compound  case  method  remark  Em at -2% biaxial (001) in-plane strain [eV]  Em at +2% biaxial (001) in-plane strain [eV]  migration energy at +1% strain under uniaxial stress along [100], most favorable orientation [eV]
rhombohedral perovskite LaAlO3  interstitial As (As(i)) diffusion, path: the lowest for long-range travel, charge -1  r2SCAN  rough, as the host's stress is far from linear; depends on the cell's size; a rival form or path lies close; it may have changed its form; not checked against measurements  1.481  0.812  1.055